First-principles data

HSEsol predicts that In2AlSb3 [I-4m2] has an εs of 13.7. r2SCAN+rVV10 gives the (0001) facet of Sb2TeS2 [R3m] a specific surface energy of 0.20 J m⁻². r²SCAN gives the (10-10) surface of Na8Li(CN2)3(N3)3 [R3m] (remark: may be polar) a specific surface energy of 0.55 J m⁻². HSE predicts that LiCu2VO4 [Pmn2_1] has a magnetic moment per atom of 0.00 Bohr magnetons per atom. HSE gives ZnInGaSnO6 [R3] a V/N of 11.1 Å³ per atom. r²SCAN predicts that xenotime yttrium(III) phosphate has a Debye sound velocity of 4.26 km s⁻¹, a highest acoustic velocity v_max over all propagation directions of 9.40 km s⁻¹, a min. single-crystal sound speed (all directions) of 2.03 km s⁻¹, an acoustic impedance Z (polycrystal) of 31.7 MRayl and a κ_min (Cahill, 300 K) of 1.28 W/mK. r2SCAN with the gap of HSE06, with independent particles predicts that hexagonal lanthanum sesquioxide has an optical constant k of the film at 193 nm of 0.48 and an optical constant n of the film at a wavelength of 193 nm of 2.79. r2SCAN+U predicts that manganese(II) aluminate (MnAl2O4) [P4_122] has a density of 4.19 g/cc and an energy relative to competing phases of 74 meV atom⁻¹. In experiments on MnAl2O4 (galaxite, Fd-3m), the density is 4.03 g/cm³. r²SCAN predicts that ZnSi2O5 [Cccm] has an enthalpy of formation of -2.65 eV per atom. r2SCAN+rVV10, without spin-orbit coupling, over all directions gives KPd2Se3 [P-3m1] an average electron effective mass of 0.51 mₑ. r²SCAN gives ordered Mg0.875Cd0.125O [R-3m] (temperature: 300) a κL along the highest-κ direction at 300 K (r2SCAN, BTE) of 19.58 W/mK, a r2SCAN-BTE orientationally averaged lattice thermal conductivity at 300 K in the isotopically pure limit of 16.97 W/mK, a 4ph scattering rate Γ_4ph normalised by the total rate for heat-carrying modes at 300 K (BTE with r2SCAN force constants) of 8.5 %, a mean free path above which phonons carry half of the heat at 300 K (Boltzmann transport, r²SCAN) of 13.6 nm, a r2SCAN-BTE κl ∥ a at 300 K of 19.58 W/mK and a lattice contribution to the thermal conductivity along b at 300 K (Boltzmann transport, r2SCAN meta-GGA) of 19.58 W/mK. r2SCAN+rVV10 predicts that the (01-12) facet of BiInS2 [P-3m1] has a specific surface energy of 0.21 J m⁻². r²SCAN predicts that ordered Hf0.25Ti0.75O2 [P2] has an ion-clamped dielectric constant (r²SCAN) of 5.97. r²SCAN gives ScRh2In [P6_3/mmc] a density of 8.51 g/cc, an energy relative to competing phases of 294 meV atom⁻¹, a cohesive energy of the solid of 4.96 eV per atom and a DOS(EF) of 0.72 per eV per atom. HSE gives Sc5Pt2Au3PbSn2Bi2 [P6_3mc] a density of 10.47 g/cc and an energy relative to competing phases of 137 meV atom⁻¹. r²SCAN predicts that W2OsN [P-6m2] has a density of 18.91 g/cc, an energy relative to competing phases of -38 meV atom⁻¹, a cohesive energy of the solid of 7.51 eV per atom and a DOS(EF) of 0.34 per eV per atom.